Calculated properties

A V_Ca^{0} center in cotunnite-type calcium dihydride (Pnma) (24-atom host supercell, Ca-rich regime) was studied in TPSS (remark: doubtful: it includes the strain energy of another functional's geometry), where its defect formation energy equals 4.16 eV. A Hg_Ga center (5-fold site) in CaPt4Ga6 (P-6m2) (substitution level 1/18) was studied in vdW-DF-cx, where its density of states within about 0.4 eV of the Fermi level equals 0.368 states/eV per atom.